Simulation summary

rVV10 gives CaInI$_{3}$ (space group P2$_{1}$/m) a volume of 41 Å³ per atom.